Calculated properties

## monoclinic zirconium(IV) oxide, F atom occupying an O lattice site adjacent to a N atom occupying an O lattice site, charge +1, spin 1/2, on the O site with 3 Zr at a mean 2.09 Å and the O site with 3 Zr at a mean 2.09 Å, about C1 symmetry, nucleus: Zr with 5 O at 2.04 to 2.23 Å, 1 F at 2.20 Å and 1 N at 2.20 Å, 2.2 Å from the atom with the most spin
r²SCAN on HSE06 geometries results
remark: this charge is never the stable one; the isotropic part is numerically unsure by about 3 MHz; the isotropic part lacks core polarization; in a test radical the isotropic part was over 25% off the all-electron value
isotropic component of the ⁹¹Zr hyperfine tensor: 11.7 MHz

## ordered Hf0.5Zr0.5O2 (space group No. 7), Rh atom occupying a Hf lattice site, polar orthorhombic phase, Hf and Zr in alternate (001) planes, charge 0, spin 1/2, about C1 symmetry, nucleus: Zr with 7 O at 2.08 to 2.30 Å, 3.65 Å from the atom with the most spin
HSE results
remark: hardly checked against measurements for such a metal; the isotropic part is numerically unsure by about 3 MHz; the isotropic part lacks core polarization
isotropic component of the ⁹¹Zr hyperfine tensor: -6.74 MHz